Calculated properties

amorphous SiO2 with 4.1 OH per nm², MoO2Br2 adsorbed on a full inhibitor layer of acetic acid (bound by AcOH + OH* → C2H3O2* + H2O; 3.4 per nm²), 1.45 nm² cell by ωB97M-V//r²SCAN+rVV10 (remark: not checked against measurements; one patch of a glass that a learned potential made; the slab has a lower form) -> molecular adsorption energy (negative if bound) -0.96 eV
Ge(100)-(2×1), with one H on each dimer atom, PCl3 adsorbed, 1.28 nm² cell by r²SCAN+rVV10 (remark: not checked against measurements) -> molecular adsorption energy (negative if bound) -0.34 eV
clean Ru(0001) surface, (cyclopentadienyl)tris(dimethylamido)hafnium adsorbed on a full inhibitor layer of methanesulfonic acid (bound by MeSO3H → CH3SO3* + ½ H2; 5.7 per nm²), simulation cell cross-section 1.57 nm² by optB88-vdW//r²SCAN+rVV10 (remark: not checked against measurements) -> molecular adsorption energy (negative if bound) -0.92 eV
bare TiN(100), RuO4 adsorbed on a full inhibitor layer of CF3COOH (bound by CF3COOH → C2O2F3* + ½ H2; 5.6 per nm²), 1.78 nm² cell by rev-vdW-DF2//r²SCAN+rVV10 (remark: not checked against measurements; its electronic state is in doubt) -> molecular adsorption energy (negative if bound) -0.18 eV
clean W(110) surface, MoCl5 adsorbed on a full inhibitor layer of bis(dimethylamino)dimethylsilane (bound by SiMe2(NMe2)2 → SiC4H12N* + C2H6N*; 1.3 per nm²), simulation cell cross-section 1.48 nm² by r²SCAN+rVV10 (remark: not checked against measurements; the adsorbed precursor is ionized, so this holds only at about one per cell) -> molecular adsorption energy (negative if bound) -2.11 eV
amorphous Si$_{3}$N$_{4}$ surface with 4.3 NH$_{2}$ nm⁻² and 4.3 NH nm⁻², tricarbonyl(trimethylenemethane)ruthenium adsorbed on a full inhibitor layer of butylamine (bound by BuNH2 → C4H11N*; 1.7 per nm²), less one molecule per cell,, simulation cell cross-section 1.16 nm² by rev-vdW-DF2//r²SCAN+rVV10 (remark: not checked against measurements; one patch of a glass that a learned potential made; the slab has a lower form) -> molecular adsorption energy (negative if bound) -0.63 eV
hydroxylated monoclinic ZrO$_{2}$ (-111) surface with a bridging OH density of 4.5 nm⁻², tetrakis(dimethylamido)hafnium adsorbed on a full inhibitor layer of bis(dimethylamino)dimethylsilane (bound by SiMe2(NMe2)2 + H* → SiC4H12N* + C2H7N; 2.3 per nm²), less one molecule per cell,, simulation cell cross-section 1.33 nm² by optB88-vdW//r²SCAN+rVV10 (remark: not checked against measurements) -> molecular adsorption energy (negative if bound) -1.96 eV
a-Ta$_{2}$O$_{5}$ with an OH site density of 4.7 sites/nm², H2 adsorbed on a full inhibitor layer of aniline (bound by aniline + OH* → C6H6N* + H2O; 3.9 per nm²), simulation cell cross-section 1.27 nm² by HSE06-D3(BJ)//r²SCAN+rVV10 (remark: r2SCAN+rVV10 missed its lab check on layers' densities and losses; one patch of a glass that a learned potential made; the slab has a lower form) -> molecular adsorption energy (negative if bound) -0.08 eV
a-HfO$_{2}$ with an OH site density of 6.7 sites/nm², (1,3-cyclohexadiene)(p-cymene)ruthenium adsorbed, simulation cell cross-section 1.19 nm² by HSE06-D3(BJ)//r²SCAN+rVV10 (remark: not checked against measurements; one patch of a glass that a learned potential made) -> molecular adsorption energy (negative if bound) -1.77 eV
clean Co(0001) surface, bis(ethylcyclopentadienyl)ruthenium adsorbed on a full inhibitor layer of bis(dimethylamino)dimethylsilane (bound by SiMe2(NMe2)2 → SiC6H17N2* + ½ H2; 0.7 per nm²), simulation cell cross-section 1.47 nm² by r²SCAN+rVV10 (remark: not checked against measurements; the inhibitors move aside, over an unknown barrier) -> molecular adsorption energy (negative if bound) -0.55 eV
bare Mo(110), MoOCl4 adsorbed on a full inhibitor layer of acetylacetone (enol) (bound by Hacac → C5H7O2* + ½ H2; 3.3 per nm²), 1.54 nm² cell by optB88-vdW//r²SCAN+rVV10 (remark: not checked against measurements; the adsorbed precursor is ionized, so this holds only at about one per cell) -> molecular adsorption energy (negative if bound) -1.93 eV
clean Cu(111) surface, butyl(dimethylamino)dimethylsilane adsorbed, simulation cell cross-section 1.48 nm² by RPBE//r²SCAN+rVV10 (remark: not checked against measurements) -> molecular adsorption energy (negative if bound) 0.98 eV
bare C54-phase TiSi$_{2}$(001), tricarbonyl(trimethylenemethane)ruthenium adsorbed on a full inhibitor layer of butanal (bound by butanal → C4H7O* + H*; 3.8 per nm²), less one molecule per cell,, simulation cell cross-section 1.57 nm² by r²SCAN+rVV10 (remark: not checked against measurements; the inhibitors move aside, over an unknown barrier; the slab has a lower form) -> molecular adsorption energy (negative if bound) -0.68 eV
a-TiO$_{2}$ with an OH site density of 4.1 sites/nm², tricarbonyl(trimethylenemethane)ruthenium adsorbed on a full inhibitor layer of ethanol (bound by EtOH + OH* → C2H5O* + H2O; 4.1 per nm²), less one molecule per cell,, simulation cell cross-section 1.46 nm² by r²SCAN+rVV10 (remark: not checked against measurements; one patch of a glass that a learned potential made) -> molecular adsorption energy (negative if bound) -0.63 eV
Cu2O(100) with 5.6 bridging OH per nm² (a model of copper's native oxide), (cyclopentadienyl)trimethoxohafnium adsorbed, 1.43 nm² cell by HSE06-D3(BJ)//r²SCAN+rVV10 (remark: not checked against measurements) -> molecular adsorption energy (negative if bound) -1.32 eV